Calculated properties

HSE06 on r²SCAN+rVV10 geometries predicts that non-polar orthorhombic (Pbcn) Hf0.5Zr0.5O2 with Sc on 12.5% of the cation sites and Ta on 12.5% of the cation sites (stress-free, one quasi-random Hf12Zr12Sc4Ta4O64 cell) (remark: not checked against measurements) has a highest filled level relative to the polar Pca21 phase's (aligned at the anions) of -0.35 eV and a lowest empty level relative to the polar Pca21 phase's (aligned at the anions) of 0.19 eV.
HSE06 on r²SCAN+rVV10 geometries gives the tetragonal P42/nmc phase of ZrO<sub>2</sub> with V substituting on 12.5% of the cation sublattice, charge-balanced by vacancies on 3.12% of the cation sites (fully relaxed, single Zr<sub>27</sub>V<sub>4</sub>O<sub>64</sub> SQS) (remark: not checked against measurements; the tetragonal cell is distorted, and is tetragonal only on average) a highest filled level relative to the polar Pca21 phase's (aligned at the anions) of 0.08 eV and a lowest empty level relative to the polar Pca21 phase's (aligned at the anions) of 0.06 eV.
HSE06 on r²SCAN+rVV10 geometries predicts that ZrO<sub>2</sub> with the monoclinic P21/c structure and dual cation substitution by Sc (12.5%) and Ta (12.5%) (fully relaxed, single Zr<sub>24</sub>Sc<sub>4</sub>Ta<sub>4</sub>O<sub>64</sub> SQS) (remark: not checked against measurements) has a highest filled level relative to the polar Pca21 phase's (aligned at the anions) of -0.01 eV and a lowest empty level relative to the polar Pca21 phase's (aligned at the anions) of -0.24 eV.
HSE06 on r²SCAN+rVV10 geometries gives monoclinic P21/c HfO<sub>2</sub> with Zr replacing 25% of the cations, the Zr filling neighbouring cation planes one after another, normal to the polar phase's c axis (fully relaxed Hf<sub>24</sub>Zr<sub>8</sub>O<sub>64</sub> supercell) (remark: not checked against measurements) a highest filled level relative to the polar Pca21 phase's (aligned at the anions) of 0.03 eV and a lowest empty level relative to the polar Pca21 phase's (aligned at the anions) of -0.20 eV.
HSE06 on r²SCAN+rVV10 geometries predicts that Hf<sub>0.5</sub>Zr<sub>0.5</sub>O<sub>2</sub> + 6.25 at.% Lu + 6.25 at.% Ta (cation basis), orthorhombic Pbca, antipolar (fully relaxed, single Hf<sub>14</sub>Zr<sub>14</sub>Lu<sub>2</sub>Ta<sub>2</sub>O<sub>64</sub> SQS) (remark: not checked against measurements) has a highest filled level relative to the polar Pca21 phase's (aligned at the anions) of -0.12 eV and a lowest empty level relative to the polar Pca21 phase's (aligned at the anions) of -0.12 eV.
HSE06 on r²SCAN+rVV10 geometries gives yttrium-doped Hf<sub>0.5</sub>Zr<sub>0.5</sub>O<sub>2</sub>, antipolar orthorhombic phase (Pbca), 6.25% of cation sites doped, 1.56% of oxygen sites vacant as compensation (fully relaxed, single Hf<sub>15</sub>Zr<sub>15</sub>Y<sub>2</sub>O<sub>63</sub> SQS) (remark: not checked against measurements) a highest filled level relative to the polar Pca21 phase's (aligned at the anions) of -0.09 eV and a lowest empty level relative to the polar Pca21 phase's (aligned at the anions) of 0.04 eV.
HSE06 on r²SCAN+rVV10 geometries predicts that ZrO<sub>2</sub>, antipolar o-phase (Pbca), Sn on 3.12% of cation sites, 3.12% of O sites vacant and uncompensated (fully relaxed, single Zr<sub>31</sub>SnO<sub>62</sub> SQS) (remark: not checked against measurements) has a highest filled level relative to the polar Pca21 phase's (aligned at the anions) of 0.32 eV and a lowest empty level relative to the polar Pca21 phase's (aligned at the anions) of -0.04 eV.
HSE06 on r²SCAN+rVV10 geometries gives HfO<sub>2</sub>:Al (6.25 cat%) in the monoclinic P21/c phase with compensating V_O on 1.56% of sites (fully relaxed, single Hf<sub>30</sub>Al<sub>2</sub>O<sub>63</sub> SQS) (remark: not checked against measurements) a highest filled level relative to the polar Pca21 phase's (aligned at the anions) of 0.07 eV and a lowest empty level relative to the polar Pca21 phase's (aligned at the anions) of 0.33 eV.
HSE06 on r²SCAN+rVV10 geometries gives P42/nmc tetragonal ZrO<sub>2</sub> containing 6.25% titanium on the metal sites (fully relaxed, single Zr<sub>30</sub>Ti<sub>2</sub>O<sub>64</sub> SQS) (remark: not checked against measurements) a highest filled level relative to the polar Pca21 phase's (aligned at the anions) of -0.13 eV and a lowest empty level relative to the polar Pca21 phase's (aligned at the anions) of 0.29 eV.
HSE06 on r²SCAN+rVV10 geometries predicts that Y,Sc-codoped m-HfO<sub>2</sub> (P21/c), 6.25% Y and 6.25% Sc per cation site, compensating V_O on 3.12% of O sites (fully relaxed, single Hf<sub>28</sub>Y<sub>2</sub>Sc<sub>2</sub>O<sub>62</sub> SQS) (remark: not checked against measurements) has a highest filled level relative to the polar Pca21 phase's (aligned at the anions) of -0.04 eV and a lowest empty level relative to the polar Pca21 phase's (aligned at the anions) of 0.20 eV.
HSE06 on r²SCAN+rVV10 geometries gives tetragonal (P42/nmc) ZrO2 with La on 12.5% of the cation sites and compensating vacancies on 3.12% of the O sites, with the dopants filling adjacent cation planes in turn, normal to the polar phase's b axis (stress-free, Zr28La4O62 cell) (remark: not checked against measurements; the tetragonal cell is distorted, and is tetragonal only on average) a highest filled level relative to the polar Pca21 phase's (aligned at the anions) of -0.11 eV and a lowest empty level relative to the polar Pca21 phase's (aligned at the anions) of 0.20 eV.
HSE06 on r²SCAN+rVV10 geometries gives ZrO<sub>2</sub>:Ge (antipolar Pbca, 6.25% of cation sites, adjacent cation planes ⊥ polar-phase b filled sequentially) (fully relaxed Zr<sub>30</sub>Ge<sub>2</sub>O<sub>64</sub> supercell) (remark: not checked against measurements) a highest filled level relative to the polar Pca21 phase's (aligned at the anions) of -0.02 eV and a lowest empty level relative to the polar Pca21 phase's (aligned at the anions) of -0.33 eV.